fluorite-type cobalt disilicide [#225], cobalt-vacancy-assisted migration of cobalt-site ruthenium, path: the lowest for long-range travel | GGA-PBEsol (remark: a rival form or path lies close; not checked against measurements) | activation energy for migration under hydrostatic strain, volume change -1.5%: 2.392 eV | activation energy for migration under hydrostatic strain, volume change +1.5%: 2.205 eV | lowest migration barrier over all orientations under -2% biaxial strain in the (001) plane: 2.231 eV | lowest migration barrier over all orientations under +2% biaxial strain in the (001) plane: 1.996 eV | minimum hopping barrier among orientations at ε = -1% under uniaxial stress σ ∥ [100]: 2.234 eV | minimum hopping barrier among orientations at ε = +1% under uniaxial stress σ ∥ [100]: 2.219 eV
gaseous WOCl4(AsH3)⁺, doublet, in loosely held pieces, cation of: (arsine)tetrachlorooxotungsten | ωB97X-D3(BJ) (remark: DFT may falsely share the charge between the ion's pieces) | minimum Hirshfeld spin population on any Cl atom: 0.01 | highest Cl Hirshfeld spin population: 0.23
Mo(NtBu)2(NMe2)2 adsorbed on Si(100)-(2×1), with one H on each dimer atom, adsorbed without dissociation, 0.42/nm² | rev-vdW-DF2//r2SCAN+rVV10 (remark: not checked against measurements) | adsorption energy E_ads (negative = exothermic): -0.63 eV
molybdenum disilicide (MoSi2) [#139], C11b-type, under negative hydrostatic pressure | r²SCAN (remark: not checked against measurements) | theoretical strength in hydrostatic tension at the first true-stress peak: 32.7 GPa | average engineering linear strain at the stress maximum: 12 % | ideal-strength-to-triaxial-modulus ratio σid/(3B): 0.050
the Al vacancy on Al-terminated D513 Ni2Al3(0001), ideal cut, lowest-energy termination | PBEsol + transition-state theory with r2SCAN vibrations (remark: the same calculation in r2SCAN missed its lab check on pure metals' adatoms; this ideal face wouldn't be stable in equilibrium) | log10 of the defect diffusion coefficient in cm²/s at 300 °C: -10.4 | decimal logarithm of the thickness-weighted surface mass diffusivity δD in cm³/s at 100 °C in the stoichiometric crystal: -44.4 | decimal logarithm of the thickness-weighted surface mass diffusivity δD in cm³/s at 300 °C in the stoichiometric crystal: -31.3 | decimal logarithm of the thickness-weighted surface mass diffusivity δD in cm³/s at 400 °C in the stoichiometric crystal: -27.7
interstitial carbon at an asymmetric 70° grain boundary in hexagonal close-packed ruthenium, boundary planes (10 -6 -4 1)/(8 -6 -2 -9), MLFF-screened site, rank 49 out of 94 counting from the most stable, areal solute concentration 0.99 atoms/nm² | r²SCAN (remark: not checked against measurements) | energy change on moving the solute from its most stable site in bulk Ru to this site (negative if bound): -0.43 eV
Nb [Im-3m], jump of one host Nb atom into a neighboring Nb vacancy, 2.86 Å jump with fractional vector 0.5, 0.5, 0.5 | PBEsol + a wind-force scattering model (remark: the same calculation in r2SCAN missed its lab check; its sign is often wrong in transition metals) | electron-wind coefficient K = Z*_wind ρ for current along the jump (negative for a push along the electron flow): 114 μΩ cm
a-In–Ga–Zn–O with cation ratio In:Ga:Zn = 2:2:1, Ga atom (bonded to 4 O; 3.16 Å from the defect) at interstitial H (charge -1; as a hydroxyl; nearest metals Ga at 2.5 Å, In at 2.7 Å, Ga at 3.2 Å, In at 3.2 Å and Ga at 3.5 Å) | r²SCAN (remark: such values missed their lab check; a learned potential made the glass; it may ionize in a larger cell; metals trap two of the electrons, and in HSE06 such forms are almost never as stable as charge +1; includes a lasting rearrangement of the glass) | ⁷¹Ga quadrupolar coupling constant C_Q: 17.4 MHz | asymmetry parameter of the nuclear quadrupole interaction: 0.49
reactant complex of the gas-phase reaction Si(CH3)3(NHSi(CH3)3) + SiH3OH → Si(CH3)3(OSiH3) + Si(CH3)3(NH2), singlet; second reactant: a molecular model of a lone silanol, in its smallest model; surface modeled: silica | r2SCAN-D4//ωB97X-D3(BJ) (remark: not checked against measurements) | ΔH(298 K) relative to separated reactants: -31.3 kJ mol⁻¹
rock salt GaN with In on 8.33% of the cation sites, stress-free, one quasi-random Ga44In4N48 cell | r2SCAN+rVV10 | average volume per cation: 19.22 Å3
the gas-phase dissociative electron attachment e⁻ + InMe(NMe2)2 → InMe(NMe2) + NMe2⁻ | ωB97M-V//ωB97X-D3(BJ) (remark: not checked against measurements) | 0 K thermochemical limit for the reaction: 2.03 eV
elementary step Ti(CH3)Cl3(ads) + H(ads) → Ti(CH3)Cl2(ads) + HCl(ads) on C54-TiSi2(111) with Si termination | RPBE//rev-vdW-DF2 (remark: this method puts whole depositions too far uphill; a pose that displaces a surface atom is lower) | energy change of the surface reaction, each species adsorbed on its own: 1.34 eV
hafnium nitride (HfN) [#225], sodium diffusing by the vacancy mechanism, substitutional on the Hf site, paired with V_Hf | RPBE on r2SCAN geometries (remark: not checked against measurements) | Eb(solute–vacancy), with Eb > 0 for attraction: 0.01 eV
hydrogen interstitial near the interface between orthorhombic Hf0.5Zr0.5O2(100) and amorphous SiO2, 4.0 Å into the orthorhombic Hf0.5Zr0.5O2 from interface 2, bonded to 1 O at charge +1, bonded to 2 Hf + 1 Zr at charge -1, Fermi level at the VBM of orthorhombic Hf0.5Zr0.5O2, against H2 molecules | HISS (remark: one site in one model; not checked against measurements) | ΔEf, charge state +1: -3.34 eV | ΔEf, charge state -1: 5.88 eV
polar orthorhombic (Pca21) HfO2 with Ni on 6.25% of the cation sites and compensating vacancies on 3.12% of the O sites, stress-free, one quasi-random Hf30Ni2O62 cell, uniform polarization reversal with oxygen crossing the cation planes, through Pbcm | r²SCAN (remark: not checked against measurements) | ferroelectric switching barrier: 184.5 meV per formula unit | end-point energy difference of the switching path (final minus initial) at fixed dopant arrangement: 25.9 meV per formula unit | half the switched polarization along c: 70.3 μC cm⁻²
phenol adsorbed on bare NiAl(110), adsorbed without dissociation, 1.08/nm² | r2SCAN+rVV10 | E_def,surf: 0.04 eV | energy cost of distorting the adsorbate from its free geometry to its adsorbed geometry: 0.04 eV | interaction energy between the distorted adsorbate and distorted surface: -0.84 eV | non-local dispersion part of the adsorption energy: -0.40 eV
the gas-phase dissociation ZnH(OH) → ZnH + OH | CCSD(T)//ωB97X-D3(BJ) (remark: not checked against measurements) | bond dissociation energy at 0 K: 4.49 eV
cesium graphite (CsC8) [#191], r²SCAN geometry | HSE06 + Boltzmann transport with a constant mean free path (remark: the same calculation in r2SCAN missed its lab check; so anisotropic that a polycrystal's value can lie far from the mean) | ordinary RH at 295 K (H ∥ a, low-field limit, negative if electron-like): -5.59 ×10⁻¹⁰ m³/C | ordinary weak-field Hall coefficient at 295 K with the field along the c axis (negative for electron-like carriers): 1.79 ×10⁻¹⁰ m³/C | direction-averaged ordinary low-field Hall coefficient RH at 295 K (negative for electrons): -3.13 ×10⁻¹⁰ m³/C
the reaction CH3N(C)CH2* → CH3N(C)CH* + H* on Rh(111) | r2SCAN+rVV10//rev-vdW-DF2 (remark: not checked against measurements; the slab's lower magnetic state isn't used) | energy change of the surface reaction, each species adsorbed on its own: 0.16 eV
an isolated pair of neutral Ga and Sn atoms, lowest electronic state found, relative to the separate atoms | scalar-relativistic Hartree-Fock (remark: not checked against measurements) | interaction energy ΔE_int at 2.2 Å: 0.002 eV | interaction energy ΔE_int at 2.4 Å: -0.899 eV
a free-standing (100) film of 6 cation layers cut from monoclinic (P21/c) HfO2, in-plane lattice relaxed, with areas as cut, bare | r2SCAN+rVV10 (remark: not checked against measurements; the k-mesh can miss a band edge) | average ionization potential of the two surfaces: 7.58 eV | mean electron affinity of the two faces: 3.38 eV | computed E_gap (counting any surface states): 4.2 eV
SiO2/relaxed Si0.25Ge0.75(001), model's 2 Si atoms bonded to two Ge and two Si in the Si0.25Ge0.75 in a stack | PBEsol on HSE06 geometries (remark: atoms' shifts narrowly missed their lab check; one small model of the interface; the alloy is an ordered stand-in; the frozen core made Si's shifts 12% too large in test molecules) | mean initial-state Si 2p binding energy shift relative to the average in the Si0.25Ge0.75 interior: -0.22 eV | lower end of the range of initial-state Si 2p binding energy shifts from the average line inside the Si0.25Ge0.75: -0.29 eV | highest initial-state Si 2p binding-energy shift ΔEB, measured from the mean peak position inside the Si0.25Ge0.75: -0.14 eV
amorphous In-Ga-O with In:Ga = 1:2, O atom (of those within 4 Å) whose 1s level changes most at an O vacancy holding one H (charge -1; with two electrons trapped on metals) | r2SCAN ΔSCF (remark: not checked against measurements; a learned potential made the glass; without the cell's charged background, about 0.2 eV higher per unit of positive charge; some sites may ionize in a larger cell; most sites are probably less stable than at charge +1) | O 1s ⟨ΔEb⟩ over 5 sites (zero at the mean O binding energy of the film without defects): -0.40 eV | Eb(O 1s, lowest of 5 sites) − Eb(O 1s, defect-free film mean): -1.14 eV | highest O 1s core-level shift among 5 sites, relative to the mean O 1s binding energy of the defect-free film: 0.05 eV
OH-terminated amorphous SiO2 (4.1 OH nm⁻²), bis(tert-butylimido)bis(dimethylamido)molybdenum adsorbed on a full inhibitor layer of (dimethylamino)trimethylsilane (bound by SiMe3(NMe2) + H* → SiC3H9* + C2H7N; 2.8 per nm²), 1.45 nm² slab cell, gas phase at 10 Pa | transition-state theory on rev-vdW-DF2//r2SCAN+rVV10 (remark: not checked against measurements; one patch of a glass that a learned potential made; the slab has a lower form; with estimated vibrations) | log10 θeq of the intact molecule at 250 °C, neglecting reactions: -11.5
a-In–Ga–Zn–O with cation ratio In:Ga:Zn = 2:1:1, O atom (bonded to 1 In and 3 Zn; 3.29 Å from the defect) at interstitial H (charge -1; as a hydroxyl; nearest metals Zn at 2.5 Å, Zn at 2.6 Å, In at 2.6 Å, In at 2.8 Å and Ga at 2.8 Å) | r²SCAN (remark: such values missed their lab check; a learned potential made the glass; metals trap two of the electrons, and in HSE06 such forms are almost never as stable as charge +1; includes a lasting rearrangement of the glass) | ¹⁷O C_Q: -2.20 MHz | asymmetry parameter of the nuclear quadrupole interaction: 0.39
one added water molecule (whole or as two hydroxyls) in amorphous In-Ga-Zn oxide (In:Ga:Zn = 1:3:6), at a site beside a void where it rests at charge 0 as two hydroxyls, with O bonded to Zn at 1.96 Å, Zn at 2.01 Å, Zn at 2.08 Å, and O bonded to Zn at 1.96 Å, Zn at 1.97 Å | r²SCAN (remark: a learned potential made the glass; not checked against measurements, and a related check on crystals missed; one site in one model) | relative energy of the two-OH form (intact molecule taken as zero): -0.56 eV
hydroxyl-terminated α-Al2O3(0001) at a bridging OH coverage of 15.3 nm⁻², surface O atom (bonded to H and 2 Al, and to In of the adsorbate; donating 2 H bonds to O; 0.1 Å above the adsorbate-free surface's top heavy atom) beside intact adsorbed InMe3, adsorption density 0.73 nm⁻² | r2SCAN on r2SCAN+rVV10 geometries | ground-state partial charge on O from Bader analysis: -1.49 e | Bader charge on O in the core-hole state, including the charge of the hole: -0.92 e
β-silicon nitride, tantalum in an interstitial position, charge +2, spin 3/2, about S6 symmetry, nucleus: Si with 4 N at 1.72 to 1.74 Å, 4.55 Å from the atom with the most spin, mean of 6 alike | r2SCAN on HSE06 geometries | site spin magnetisation (Voronoi-cell integration): 0.003 electrons
third intermediate in the aqueous cleavage of the Si-O bond of Si(OSiH3)F2-OSiH3 (a cluster model of SiO2) by F⁻, 3 further explicit waters, etchant at 1 mol/L, associative path; at this point: adduct | B3LYP-D4/C-PCM | Si–O(leaving group) distance: 1.957 Å
surface reaction Al(CH3)3(ads) + MoF6(ads) → Al(CH3)3F(ads) + MoF5(ads) on Mo(110) | harmonic transition-state theory on optB88-vdW//rev-vdW-DF2 (remark: the same calculation in rev-vdW-DF2 missed its lab check on barriers; only an estimate, as no saddle converged) | log10 of the reverse rate constant in s⁻¹ at 300 °C, per site at unit coverages: -1.3
pristine Cu(111), reaction HfI4 → HfI3* + I*, 0.88 nm² slab cell, gas phase at 10 Pa | transition-state theory on r2SCAN+rVV10 (remark: this method missed its lab check on sticking probabilities; the product can fall back, so it assumes a further step that takes 1 s) | log10 of the site-normalized net reaction rate in s⁻¹ at 150 °C, with competing channels neglected: -0.8 | log10 of the site-normalized net reaction rate in s⁻¹ at 250 °C, with competing channels neglected: -0.6 | log10 of the site-normalized net reaction rate in s⁻¹ at 350 °C, with competing channels neglected: -0.4 | log10 of the site-normalized net reaction rate in s⁻¹ at 450 °C, with competing channels neglected: -0.3
180° polarization domain wall on (21-30) in wurtzite-structure CdSe, kinked IDB*, kink spacing 2½ cells, migrating by kink motion, +3% biaxial strain perpendicular to the polar axis | LDA on r2SCAN+rVV10 geometries (remark: not checked against measurements) | γDW: 95.6 mJ/m² | DW migration barrier (whole wall, one step): 53.0 mJ/m²